Simulation summary

Crystal & Symmetry & Theory & Result \\
\hline
C22H24CuN6O10 & P-1 & r²SCAN+rVV10 & electron effective mass m_n* (density of states) 11 m₀; effective conduction band density of states (300 K) 8.8e+20 per cm³; energy separation to the next conduction band of the same spin 0.58 eV; separation between the spin-up and spin-down conduction band minima 0.58 eV; hole effective mass 37 m₀; effective hole mass for density of states calculations 7.9 m₀ \\
K3NdHo2Te6 & C2/m & r²SCAN+rVV10 & electron effective mass m_n* (density of states) 1.3 m₀; effective conduction band density of states (300 K) 3.9e+19 per cm³; spacing of the two lowest CBs 0.22 eV; hole effective mass 0.52 m₀; effective hole mass for density of states calculations 0.98 m₀; effective density of states in the valence band at 300 K 2.5e+19 per cm³ \\
Ni2O6TeZn & Pnnm & r²SCAN+U & electron effective mass m_n* (density of states) 0.35 m₀; effective conduction band density of states (300 K) 5.2e+18 per cm³; energy separation to the next conduction band of the same spin 1.39 eV; hole effective mass 7.5 m₀; effective hole mass for density of states calculations 14 m₀; effective density of states in the valence band at 300 K 1.3e+21 per cm³ \\
Cu3O16P4Sr3 & P2_1/c & r²SCAN & electron effective mass m_n* (density of states) 14 m₀; effective conduction band density of states (300 K) 1.3e+21 per cm³; energy separation to the next conduction band of the same spin 0.00 eV; separation between the spin-up and spin-down conduction band minima 0.00 eV; hole effective mass 4.9 m₀; effective hole mass for density of states calculations 6.1 m₀ \\
O3SrTi & P4mm & r²SCAN & electron effective mass m_n* (density of states) 1.2 m₀; effective conduction band density of states (300 K) 3.1e+19 per cm³; spacing of the two lowest CBs 0.04 eV; hole effective mass 1.7 m₀; effective hole mass for density of states calculations 3.0 m₀; effective density of states in the valence band at 300 K 1.3e+20 per cm³ \\
C8H16CuN2O5 & Pmmn & r²SCAN+rVV10 & electron effective mass m_n* (density of states) 10 m₀; effective conduction band density of states (300 K) 8e+20 per cm³; energy separation to the next conduction band of the same spin 0.00 eV; hole effective mass 4.4 m₀; effective hole mass for density of states calculations 5.3 m₀; effective density of states in the valence band at 300 K 3e+20 per cm³ \\
NaBa2TcN4 & Pmmn & r²SCAN & electron effective mass m_n* (density of states) 1.3 m₀; effective conduction band density of states (300 K) 3.6e+19 per cm³; spacing of the two lowest CBs 0.53 eV; hole effective mass 2.7 m₀; effective hole mass for density of states calculations 3.5 m₀; effective density of states in the valence band at 300 K 1.6e+20 per cm³ \\
CdCl6InRb & P312 & r²SCAN+rVV10 & electron effective mass m_n* (density of states) 0.66 m₀; effective conduction band density of states (300 K) 1.3e+19 per cm³; spacing of the two lowest CBs 1.13 eV; hole effective mass 9.3 m₀; effective hole mass for density of states calculations 21 m₀; effective density of states in the valence band at 300 K 2.4e+21 per cm³ \\
AsCrSe & P2_13 & r²SCAN & electron effective mass m_n* (density of states) 2.3 m₀; effective conduction band density of states (300 K) 8.6e+19 per cm³; energy separation to the next conduction band of the same spin 0.00 eV; separation between the spin-up and spin-down conduction band minima 0.39 eV; hole effective mass 0.44 m₀; effective hole mass for density of states calculations 1.6 m₀ \\
CsK2O4Ta & I-42m & r²SCAN & electron effective mass m_n* (density of states) 0.53 m₀; effective conduction band density of states (300 K) 9.7e+18 per cm³; spacing of the two lowest CBs 2.01 eV; hole effective mass 10 m₀; effective hole mass for density of states calculations 16 m₀; effective density of states in the valence band at 300 K 1.5e+21 per cm³ \\
CuF6KPd & P2 & r²SCAN & electron effective mass m_n* (density of states) 14 m₀; effective conduction band density of states (300 K) 1.3e+21 per cm³; energy separation to the next conduction band of the same spin 0.43 eV; hole effective mass 20 m₀; effective hole mass for density of states calculations 12 m₀; effective density of states in the valence band at 300 K 1e+21 per cm³ \\
CdCl2H6N2 & C2/m & r²SCAN+rVV10 & electron effective mass m_n* (density of states) 0.39 m₀; effective conduction band density of states (300 K) 6e+18 per cm³; spacing of the two lowest CBs 2.43 eV; hole effective mass 2.0 m₀; effective hole mass for density of states calculations 2.7 m₀; effective density of states in the valence band at 300 K 1.1e+20 per cm³ \\